First-principles data

HSE06 hybrid DFT gives As_Se defect in a free-standing 1T-ZrSe$_2$ monolayer (remark: such sites, shapes and spins missed their lab check) a net spin moment (charge +2) of 1 μB, a distance from the As atom to its nearest neighbour, Se (charge +2) of 2.49 Å, a Bader charge of the As atom (charge +2) of -0.36 e, a net spin moment (charge +1) of 0.0 μB, a distance from the As atom to its nearest neighbour, Se (charge +1) of 2.54 Å and a Bader charge of the As atom (charge +1) of -0.65 e. r²SCAN ΔSCF on r²SCAN+rVV10 geometries gives a C atom (in C5MoO5; bonded to O and Mo, and to 3 W of the surface; one of 2 alike) of reacted Mo(CO)6 (split into C5MoO5 (on W) and CO (on W)) on clean (110) surface of tungsten (coverage 0.88 per nm²) (remark: not checked against measurements; other products may be lower) a core-level C 1s binding-energy shift (relative to C bonded to O and Mo in gaseous hexacarbonylmolybdenum, after adding the adsorbate-free surface's work function) of -4.12 eV, an initial-state part of the C 1s shift (relative to C bonded to O and Mo in gaseous hexacarbonylmolybdenum, after adding the adsorbate-free surface's work function) of -0.56 eV and a final-state (screening) part of the C 1s shift (relative to C bonded to O and Mo in gaseous hexacarbonylmolybdenum, after adding the adsorbate-free surface's work function) of -3.56 eV. PBEsol on r²SCAN+rVV10 geometries predicts that the rutile phase of TiO$_2$ ((110) film strained 50% of the way to the lattice of WO2, space group Imma, the ideal rutile cell's axes a ≤ b) (remark: not checked against measurements) has a mean Born effective charge of Ti along a of 5.73 e, a mean Born effective charge of Ti along b of 5.73 e, a mean Born effective charge of Ti along c of 7.50 e, a mean Born effective charge of O along a of -2.87 e, a mean Born effective charge of O along b of -2.87 e and a mean Born effective charge of O along c of -3.75 e. DFT (PBEsol) predicts that ZrCo$_2$Si$_2$ in I4/mmm, #139 (r2SCAN structure) has a product ρλ of resistivity and mean free path (constant mean free path, along a) of 16.2 ×10⁻¹⁶ Ω m², a product ρλ of resistivity and mean free path (constant mean free path, along c) of 8.33 ×10⁻¹⁶ Ω m² and a product ρλ of resistivity and mean free path (constant mean free path, from the conductivity's mean over directions) of 12.3 ×10⁻¹⁶ Ω m². r²SCAN+rVV10//rev-vdW-DF2 gives C$_6$H$_6$ on the Si-terminated C49-TiSi$_2$(021) surface (a < c < b) (remark: the same calculation in rev-vdW-DF2 missed its lab check) an adsorption energy (negative if bound) of -0.51 eV and a formation energy (against CH4(g) and H2(g)) of 6.76 eV. LAK on r²SCAN geometries gives an In atom (bonded to 6 O at 2.08 to 2.28 Å) in amorphous indium gallium zinc oxide with an atomic ratio of In:Ga:Zn = 1:3:2 (defect-free, quenched sample 3) (remark: such values missed their lab check, which had only other elements; a learned potential made the glass; the sign means little, as η is near 1) a quadrupole coupling C_Q of ¹¹⁵In of -170 MHz. transition-state theory with Eckart tunneling on PW6B95-D3(BJ)//ωB97X-D3(BJ) gives the gas-phase ligand-exchange reaction MoO$_2$Br$_2$ + Al(CH$_3$)$_3$ → MoO$_2$(CH$_3$)Br + Al(CH$_3$)$_2$Br (remark: not checked against measurements; overstated, as the saddle lies below the reactants) a log10 of the rate constant in cm³ molecule⁻¹ s⁻¹ (100 °C, high-pressure limit) of -10.2, a log10 of the rate constant in cm³ molecule⁻¹ s⁻¹ (200 °C, high-pressure limit) of -11.2, a log10 of the rate constant in cm³ molecule⁻¹ s⁻¹ (300 °C, high-pressure limit) of -11.9 and a log10 of the rate constant in cm³ molecule⁻¹ s⁻¹ (400 °C, high-pressure limit) of -12.3. HSE06 on r²SCAN geometries predicts that a Zn atom (bonded to 4 O; 3.83 Å from the defect) at an O vacancy holding one H (charge -1; as H on metal; the missing O was bonded to 2 In, 1 Ga and 1 Zn; nearest metals Zn at 2.1 Å, Ga at 2.2 Å, In at 2.6 Å, Ga at 3.2 Å and In at 3.2 Å) in amorphous InGaZnO4 of low density (4.75 g/cm³) (remark: such values missed their lab check; a learned potential made the glass; it may ionize in a larger cell; metals trap two of the electrons, and in HSE06 such forms are almost never as stable as charge +1; includes a lasting rearrangement of the glass) has a quadrupole coupling C_Q of ⁶⁷Zn of 29.5 MHz. r²SCAN-D4//ωB97X-D3(BJ) predicts that the pre-reaction complex of the gas-phase reaction MoO$_2$Cl$_2$ + C$_6$H$_5$OH → MoO$_2$(OC$_6$H$_5$)Cl + HCl (singlet; second reactant: a molecular model of a phenolic hydroxyl; surface modeled: an oxidised carbon mask, or a resist) (remark: not checked against measurements) has an enthalpy at 298 K relative to the separated reactants of -29.3 kJ/mol. r2SCAN meta-GGA gives an isolated 1.71 nm thick (001) slab of tantalum monophosphide in I4$_1$md, #109 (12 atomic layers, unlike faces with the top one Ta-terminated, 300 K, current along the more conductive in-plane <100> axis, by projection on atomic spheres) (remark: magnetic here, unlike the bulk, perhaps spuriously; functionals differ widely on its moments) a share of the ballistic conductance (layer 7 from the top, Ta) of 7.7 %, a share of the ballistic conductance (layer 8 from the top, P) of 1.5 %, a share of the ballistic conductance (layer 9 from the top, Ta) of 8.9 %, a share of the ballistic conductance (layer 10 from the top, P) of 1.9 %, a share of the ballistic conductance (layer 11 from the top, Ta) of 12.6 % and a share of the ballistic conductance (layer 12 from the top, P) of 7.9 %. r²SCAN ΔSCF on r²SCAN+rVV10 geometries gives a surface Rh atom (bonded to 9 Rh, and to Co of the adsorbate; level with the adsorbate-free surface's top heavy atom) beside intact adsorbed CoCp(CO)2 on clean (111) surface of rhodium (coverage 1.01 per nm²) (remark: its lab check passed, but had no case like this; at best metastable, as a reacted form is lower) a core-level Rh 3d5/2 binding energy (from the Fermi level, calibrated to one measured line) of 306.90 eV, a core-level Rh 3d5/2 binding-energy shift (relative to the substrate's own line) of -0.32 eV, an initial-state part of the Rh 3d5/2 shift (relative to the substrate's own line) of -0.36 eV and a final-state (screening) part of the Rh 3d5/2 shift (relative to the substrate's own line) of 0.04 eV. harmonic transition-state theory on RPBE//rev-vdW-DF2 gives C–F bond scission of adsorbed CF to C* and F* on Ir(211) a log10 of the forward rate constant in s⁻¹ (200 °C) of 0.6, a log10 of the forward rate constant in s⁻¹ (300 °C) of 2.8, a log10 of the forward rate constant in s⁻¹ (400 °C) of 4.3 and a log10 of the backward rate constant in s⁻¹ (300 °C, per site at unit coverages) of 1.7. optB86b-vdW on r²SCAN geometries predicts that Mo migration by the interstitial mechanism in Ta2C in P-3m1 (remark: not checked against measurements) has a migration barrier (within the (001) plane) of 2.72 eV, a upper bound on the migration barrier (in all three dimensions) of 3.33 eV and a solution energy at the highest saddle (against bulk Mo) of 9.92 eV. PBEsol on r²SCAN+rVV10 geometries gives a shorted capacitor of wurtzite Al0.75Sc0.25N (0001) between Zr(0001) electrodes (8 cation planes thick, ordered alloy with zigzag chains of the rarer cation, hcp Zr strained to fit the film, single domain) (remark: the same calculation in HSE06 missed its lab check; an interface reacted) an electron barrier (interface that the polarization points away from) of 0.64 eV, an electron barrier (interface that the polarization points toward) of 1.47 eV, a hole barrier (interface that the polarization points away from) of 3.03 eV and a hole barrier (interface that the polarization points toward) of 2.20 eV. transition-state theory on rev-vdW-DF2//r²SCAN+rVV10 gives the reaction [CH3S]* + MoO2Cl2 → Cl* + [CH3S]MoO2Cl at a full inhibitor layer of methanethiol (bound by MeSH + OH* → CH3S* + H2O; 4.5 per nm²), less one molecule per cell, on amorphous Al$_2$O$_3$ with 7.2 OH per 100 Å² of surface (1.11 nm² cell, gas at 10 Pa) (remark: not checked against measurements; one patch of a glass that a learned potential made; the slab has a lower form; with estimated vibrations) a log10 of the net rate per site in s⁻¹, ignoring competing reactions (250 °C) of 0.4, a log10 of the net rate per site in s⁻¹, ignoring competing reactions (400 °C) of -0.1 and a log10 of the net rate per site in s⁻¹, ignoring competing reactions (550 °C) of -0.3. HSE06 on r²SCAN+rVV10 geometries predicts that polar orthorhombic (Pca21) ZrO2 (clamped to the polar phase's (001) plane at 0% biaxial strain, in its own lowest orientation) (remark: not checked against measurements) has a highest filled level relative to the polar Pca21 film's (aligned at the anions) of 0.00 eV and a lowest empty level relative to the polar Pca21 film's (aligned at the anions) of 0.00 eV. harmonic transition-state theory on RPBE//rev-vdW-DF2 gives the H-elimination step cyclo[C(CHC)CCHCHCH]* → cyclo[C(CHC)CCCHCH]* + H* on an Ru(0001) slab a log10 of the forward rate constant in s⁻¹ (200 °C) of 6.7, a log10 of the forward rate constant in s⁻¹ (300 °C) of 7.8, a log10 of the forward rate constant in s⁻¹ (400 °C) of 8.5 and a log10 of the backward rate constant in s⁻¹ (300 °C, per site at unit coverages) of 7.9. RPBE + Boltzmann transport predicts that fcc metallic lead (remark: the lattice has imaginary phonons at 295 K in one or more functionals) has an electron mean free path at 295 K, as ρλ over the phonon-limited resistivity of 5.54 nm and a current-weighted electron mean free path at 295 K of 6.23 nm. r²SCAN-D4//ωB97X-D3(BJ) gives the appearance of H⁺ from gaseous BH(NH$_2$)$_2$ under electron impact (co-products: B(NH$_2$)$_2$ + 2 e⁻) (remark: not checked against measurements) a thermochemical threshold energy at 0 K of 17.93 eV. ωB97M-V//ωB97X-D3(BJ) gives dissociative electron capture by gaseous MoOBr$_3$ to give MoOBr$_2$⁻ and atomic bromine (remark: not checked against measurements) a thermochemical threshold energy at 0 K of 0.23 eV. ωB97X-D3(BJ) predicts that gaseous C2F⁺ (triplet, cation of: fluoroethynyl radical) has a least positive Hirshfeld charge on one C atom of 0.32 e, a most positive Hirshfeld charge on one C atom of 0.45 e, a Hirshfeld charge on the F atom of 0.23 e, a lowest Hirshfeld spin population on one C atom of 0.87, a highest Hirshfeld spin population on one C atom of 0.90 and a Hirshfeld spin population on the F atom of 0.23. HSE06 (partly with r²SCAN force constants) + T-matrix and Boltzmann transport gives Fe$_{\mathrm{i}}$ in diamond cubic elemental silicon in Fd$\bar{3}$m, #227 (neutral, 2 unpaired electrons, 1e20 defects/cm³) (remark: the same calculation in r2SCAN missed its lab check; leaves out scattering by the defect's spin or reorientation; from a small supercell, whose images affect the defect strongly) a mean phonon-defect scattering rate (1 THz) of 0.11 ns⁻¹, a mean phonon-defect scattering rate (1.5 THz) of 0.70 ns⁻¹, a mean phonon-defect scattering rate (2 THz) of 2.9 ns⁻¹, a mean phonon-defect scattering rate (3 THz) of 37 ns⁻¹, a mean phonon-defect scattering rate (4 THz) of 83 ns⁻¹ and a mean phonon-defect scattering rate (6 THz) of 100 ns⁻¹. transition-state theory on r²SCAN+rVV10 gives the reaction Si-H + HBr → Si-Br + H2 of one molecule with one Si-H bond in hydrogenated amorphous silicon carbonitride (a-SiCN:H, 39 at.% H, Si$_{36}$N$_{22}$C$_{28}$H$_{54}$ cell) (at one 1.49 Å bond picked as typical, with the attacked Si bonded to 2 H and 2 C, and the leaving H to 1 Si) (remark: not checked against measurements; the glass is a bond-switching model; may be several orders of magnitude too high; no tunnelling or back reaction) a log10 of the rate constant in s⁻¹ (once the molecule is beside the bond, 25 °C) of -10.4 and a log10 of the rate per bond in s⁻¹ (in equilibrium with the gas at 1 bar, 25 °C) of -11.5. binary-encounter-Bethe (BEB) theory on Hartree-Fock orbitals with an ωB97M-V threshold predicts that gaseous SbH2Ph (name: dihydrido(phenyl)antimony) (remark: not checked against measurements) has an electron-impact ionization rate coefficient (Maxwellian electrons, kT = 2 eV) of 8e-16 m³/s, an electron-impact ionization rate coefficient (Maxwellian electrons, kT = 3 eV) of 5.4e-15 m³/s, an electron-impact ionization rate coefficient (Maxwellian electrons, kT = 5 eV) of 3e-14 m³/s and an electron-impact ionization rate coefficient (Maxwellian electrons, kT = 10 eV) of 1.4e-13 m³/s.